Relaxed structures from a DFT study of amorphous Ru36Al24C40; melt-quenched

They can include metastable forms, forms that only their symmetry keeps from distorting, and reference structures, such as a clean host or a free molecule. Many lattices were held, and may come from another functional. Learned potentials proposed many of the starting structures, and made any amorphous part.

A cell of the glass (34 Al, 56 C and 50 Ru atoms), relaxed in PBEsol with its volume free:
140
Lattice="11.7595 0 0 0 11.7595 0 0 0 11.7595" pbc="T T T"
Al 1.743 5.135 0.087
Al 5.094 11.019 0.316
C 10.599 10.669 0.367
Ru 6.273 1.564 0.586
Ru 7.268 4.627 0.645
C 0.628 7.545 0.748
C 5.582 3.557 0.847
Ru 8.813 11.47 0.752
Ru 11.611 0.624 0.902
Al 2.249 1.769 0.921
Ru 11.464 3.724 0.874
Ru 9.032 2.439 0.995
C 2.85 6.471 1.071
C 4.294 6.633 1.105
Ru 2.391 10.898 1.099
C 2.026 7.632 1.229
Ru 9.579 8.943 1.213
C 7.504 9.829 1.179
C 10.361 5.15 1.301
C 7.265 6.376 1.545
C 2.566 8.903 1.496
C 4.451 3.768 1.583
C 11.33 7.964 1.567
Al 0.295 9.89 1.629
C 10.806 2.155 1.931
C 3.28 3.186 2.053
Ru 9.231 6.386 2.146
Ru 4.387 9.328 2.122
C 4.795 7.342 2.24
C 5.752 1.184 2.42
Ru 6.806 8.243 2.41
Ru 6.569 11.093 2.546
Al 7.308 3.065 2.627
Al 1.516 4.074 2.586
C 8.486 0.106 2.684
Ru 3.863 5.382 2.686
Al 3.993 11.658 2.947
C 11.028 1.262 3.006
Al 1.282 0.118 3.092
Ru 10.308 11.087 3.129
Ru 6.678 5.457 3.223
Ru 11.247 8.31 3.48
C 5.743 9.569 3.655
Al 10.772 3.536 3.818
C 10.204 5.412 3.753
Ru 3.412 2.121 3.883
Al 8.852 8.588 3.911
Ru 9.114 1.571 3.981
C 2.168 5.466 4.011
C 11.075 6.393 4.085
Ru 6.109 1.542 4.301
C 6.04 3.669 4.257
C 5.105 4.688 4.341
C 1.069 8.717 4.611
Al 3.858 9.04 4.569
C 1.731 1.784 4.664
Al 8.112 11.192 4.681
Al 8.575 5.676 4.792
Ru 11.648 1.15 4.919
Ru 1.022 6.736 4.982
Al 6.438 7.55 4.98
Ru 1.34 3.73 5.079
C 2.016 9.587 5.113
C 4.393 0.543 5.259
Ru 3.649 5.72 5.329
Ru 5.781 10.763 5.342
Ru 2.419 11.623 5.342
Al 7.74 3.083 5.363
Al 10.656 10.231 5.361
C 4.562 1.892 5.637
C 8.758 7.403 5.669
C 4.448 7.548 5.84
C 9.363 0.843 5.914
C 11.377 3.706 6.003
Ru 6.412 5.056 6.016
Ru 10.635 7.89 6.201
Ru 8.098 9.188 6.297
C 0.806 0.097 6.567
Ru 9.885 2.63 6.608
Al 4.194 3.632 6.559
Ru 2.738 7.781 6.937
Ru 0.979 9.883 6.908
Ru 11.392 5.338 7.097
C 0.715 7.082 7.106
Ru 5.36 8.862 7.119
C 6.691 10.347 7.105
Ru 8.064 0.136 7.3
Ru 10.726 0.101 7.335
Al 2.129 5.262 7.251
Ru 8.736 6.345 7.437
Al 0.57 2.471 7.502
Al 3.865 1.176 7.566
Al 7.939 3.865 7.75
Al 4.829 6.517 7.748
C 6.79 5.828 7.932
C 0.239 8.192 7.899
Al 10.016 9.462 8.012
Al 3.312 10.016 8.141
C 6.601 1.251 8.212
Ru 1.647 0.385 8.324
Ru 5.568 11.351 8.356
C 6.573 2.535 8.64
C 10.315 6.201 8.605
Al 7.266 7.996 8.609
Ru 2.67 3.175 8.712
Ru 5.478 4.237 8.682
C 9.176 11.188 8.883
Al 9.86 1.72 9.121
Ru 9.826 4.399 9.179
Al 0.601 4.607 9.382
Al 0.924 9.63 9.446
Al 2.797 7.346 9.465
C 4.311 5.919 9.654
Ru 10.988 7.68 9.756
C 3.892 4.614 9.915
Al 7.423 5.473 9.938
C 4.479 10.668 9.885
Al 7.404 11.73 10.05
C 1.127 6.387 10.228
Ru 5.923 9.354 10.215
C 0.908 11.65 10.202
Ru 7.824 2.767 10.273
Ru 8.77 9.519 10.26
Ru 10.696 11.347 10.25
Ru 0.848 1.899 10.382
C 11.07 3.162 10.517
Ru 3.513 0.652 10.601
Al 5.039 2.794 10.64
C 2.772 2.552 10.702
C 2.937 3.987 10.748
Ru 3.22 9.476 10.794
C 9.736 3.228 10.935
C 1.919 10.996 10.946
Al 5.084 7.083 11.093
Al 9.738 5.867 11.215
C 0.468 7.158 11.178
C 9.577 7.978 11.175
C 8.045 1.233 11.521
Ru 7.64 7.378 11.57
C 7.158 9.372 11.665

A cell of the glass (34 Al, 56 C and 50 Ru atoms), relaxed in PBEsol with its volume free:
140
Lattice="11.8264 0 0 0 11.8264 0 0 0 11.8264" pbc="T T T"
Al 8.829 7.5 0.034
Al 3.598 7.535 0.139
Ru 3.946 0.764 0.344
C 1.9 3.595 0.338
C 8.638 4.404 0.273
C 0.031 5.975 0.308
Ru 9.097 0.74 0.35
Al 0.78 0.969 0.468
Al 1.372 9.339 0.639
C 5.915 1.206 0.73
Ru 7.333 2.949 0.677
C 7.209 0.855 0.82
C 6.994 6.568 0.924
Ru 3.132 5.059 1.046
Al 9.974 3.05 1.08
C 6.013 9.761 1.129
Ru 0.304 4.309 1.294
Al 5.012 2.922 1.524
Ru 11.158 10.961 1.649
Ru 10.721 7.054 1.675
C 10.219 9.025 1.787
Ru 2.252 11.287 1.9
Ru 2.514 2.522 2.012
Ru 8.252 5.397 1.97
Al 7.595 10.856 2.027
Ru 5.57 6.124 2.118
Al 1.39 6.773 2.099
C 3.449 6.755 2.144
C 3.718 0.888 2.316
Al 4.386 9.694 2.426
C 4.261 7.718 2.543
C 9.343 9.89 2.507
C 3.67 4.026 2.721
Al 9.741 1.15 2.795
C 11.671 5.239 2.955
C 9.314 6.594 3.116
Ru 0.53 9.132 3.091
Al 7.714 3.136 3.185
C 4.855 4.287 3.335
C 4.595 0.708 3.436
Ru 10.402 3.767 3.447
Al 0.534 0.317 3.609
C 1.328 2.364 3.584
Al 7.15 7.303 3.724
C 2.175 9.755 3.674
C 5.129 11.208 3.674
C 0.016 2.49 3.796
C 6.531 11.154 3.84
Ru 9.816 8.316 3.977
Ru 10.263 10.932 4.145
Ru 0.032 6.683 4.188
Ru 5.327 2.364 4.367
Ru 7.795 0.761 4.493
Ru 2.793 1.3 4.502
Ru 6.28 4.957 4.548
Ru 7.755 9.748 4.475
Ru 3.524 10.463 4.827
C 1.752 6.531 4.869
Ru 9.325 5.749 4.952
Al 3.889 4.98 5.14
Ru 10.653 1.694 5.238
C 7.14 2.551 5.207
C 6.224 8.926 5.314
C 3.553 3.085 5.445
C 9.789 3.835 5.384
C 9.399 0.179 5.558
Al 0.221 9.485 5.562
C 7.508 6.009 5.656
C 2.785 6.563 5.736
C 4.929 9.161 5.674
C 9.261 8.978 5.816
C 2.387 11.662 5.882
Al 6.068 11.225 6.024
Ru 7.676 7.81 6.267
Al 3.19 8.437 6.319
Ru 7.918 4.02 6.419
Al 0.975 1.249 6.455
C 2.957 2.364 6.464
C 9.841 3.118 6.604
Ru 0.826 6.068 6.674
Al 5.78 2.418 6.814
Al 10.481 7.335 6.77
C 10.079 9.458 6.839
Ru 10.742 11.366 6.846
Ru 4.002 0.614 6.898
Al 8.495 1.492 6.916
Al 5.774 5.443 7.119
Ru 1.763 10.491 7.263
C 0.481 4.426 7.533
Ru 10.348 4.924 7.52
Al 5.635 8.798 7.568
C 6.99 10.426 7.698
Ru 3.217 6.038 7.849
Ru 1.788 3.128 8
C 6.644 7.068 7.979
Al 11.12 2.534 8.164
C 3.772 8.079 8.287
Ru 6.54 0.569 8.415
Al 8.033 5.581 8.47
Al 1.097 7.583 8.536
C 2.744 9.02 8.494
C 8.081 10.532 8.555
C 4.52 4.74 8.672
Ru 10.016 9.802 8.812
C 11.2 11.444 8.769
C 0.769 11.383 8.933
Ru 6.553 3.445 8.994
Al 3.941 10.874 9.036
Al 4.28 1.746 9.123
C 7.774 1.883 9.08
Ru 9.404 0.603 9.194
C 10.272 5.197 9.358
Al 7.793 7.982 9.394
Al 5.163 7.062 9.452
Ru 10.176 7.179 9.527
C 4.52 3.814 9.664
C 2.317 5.981 9.67
Ru 6.316 10.009 9.724
C 1.059 2.57 9.763
C 11.631 8.604 9.811
Ru 2.028 0.755 9.994
Ru 1.648 9.866 9.963
Al 8.777 3.129 10.315
Ru 1.185 4.403 10.467
Ru 11.131 2.312 10.738
Al 6.012 0.361 10.764
C 10.637 0.454 10.787
Al 8.545 10.401 10.827
Ru 7.532 5.513 10.943
C 2.605 6.015 11.006
Ru 0.929 7.298 11.054
Ru 3.458 2.989 11.158
Ru 10.32 5.095 11.261
Ru 10.672 9.169 11.435
Al 5.304 4.76 11.458
Ru 6.107 7.91 11.641
C 6.152 9.978 11.631
C 2.434 11.198 11.56
C 10.672 11.155 11.595
Ru 4.06 9.971 11.726
